r2SCAN run on Nb3In (Pm-3n), (211) surface, ending in Nb over NbIn finished: γ_surf = 1.9 J m-2
r2SCAN run on Mn2CaP2 (I4/mmm), (0 0 1) facet, terminated by a half-occupied layer of Ca over P finished: γ_surf = 0.6 J m-2
r2SCAN run on silver metagermanate (Cmc21), (1 0 0) facet, terminated by AgO over GeO finished: γ_surf = 0.3 J m-2
r2SCAN+rVV10 run on ZnLaSbS (R-3m), (10-14) facet, terminated by ZnS over LaSb finished: γ_surf = 0.5 J m-2
r2SCAN run on PrLiGe2 (Pnma), (1 0 2) facet, terminated by Pr over Pr and Li finished: γ_surf = 0.9 J m-2
r2SCAN run on Ba2ZnTeO6 (Fm-3m), (100) surface, ending in half a plane of Ba over O finished: γ_surf = 1.2 J m-2
r2SCAN run on aluminum iodate (P63), (10-10) facet, terminated by O over O, I and O finished: γ_surf = 0.5 J m-2
r2SCAN+rVV10 run on C16H14CaN2O4 (C2/c), (1 1 -1) facet, terminated by O (out of COH2) over H, a half-occupied layer of H, CH2 (out of COH2) and C3OH finished: γ_surf = 0.2 J m-2
r2SCAN run on Pb3Zr5Se (P63/mcm), (0001) facet, terminated by a half-occupied layer of Zr2Se over Zr3Pb3 finished: γ_surf = 1.3 J m-2
r2SCAN+rVV10 run on ordered Ba0.5Ca0.5AgSb (P-3m1), (0001) facet, terminated by a half-occupied layer of Ca over Ag finished: γ_surf = 0.9 J m-2
r2SCAN run on NaNb6O15F (Amm2), (010) surface, ending in Nb2O3 over O finished: γ_surf = 0.9 J m-2
r2SCAN run on europium(II) fluoride (Fm-3m), (1 1 1) facet, terminated by F over Eu finished: γ_surf = 0.4 J m-2
r2SCAN run on NbRhCa2O6 (P21/c), (0 1 0) facet, terminated by 2 O over Ca finished: γ_surf = 1.6 J m-2
r2SCAN run on BaFe2P2 (I4/mmm), (103) surface, ending in Fe over P finished: γ_surf = 0.8 J m-2
r2SCAN+rVV10 run on ZnKSb (P63/mmc), (10-10) facet, terminated by Zn (out of ZnSb) over Sb (out of ZnSb) and 2 K finished: γ_surf = 0.7 J m-2
r2SCAN run on HgAg2GeS4 (I-42m), (1 0 1) facet, terminated by a half-occupied layer of Hg over S finished: γ_surf = 0.4 J m-2
r2SCAN+rVV10 run on La4N2Se3 (C2/c), (1 1 0) facet, terminated by Se over La finished: γ_surf = 1.0 J m-2
r2SCAN+U run on TiNa2Cl4 (Pbam), (1 1 0) facet, terminated by Na over Cl finished: γ_surf = 0.3 J m-2
r2SCAN run on Sn2Ru (I4/mcm), (1 1 0) facet, terminated by a half-occupied layer of Sn over Sn finished: γ_surf = 0.9 J m-2
r2SCAN run on In4AgPd3Ba2 (P-4m2), (1 1 2) facet, terminated by PdIn over Ba2PdAgIn2 finished: γ_surf = 0.7 J m-2
r2SCAN run on ScGaB2O6 (R-3), (10-11) facet, terminated by a half-occupied layer of Ga over O finished: γ_surf = 1.4 J m-2
r2SCAN run on PtV (P4/mmm), (0 0 1) facet, terminated by a half-occupied layer of Pt over V finished: γ_surf = 2.5 J m-2
r2SCAN run on copper chromium disulfide (R3m), (11-20) facet, terminated by CuCrS2 over CuCrS2 finished: γ_surf = 0.8 J m-2
r2SCAN+rVV10 run on PrKS2 (R-3m), (10-14) facet, terminated by S over KPr finished: γ_surf = 0.5 J m-2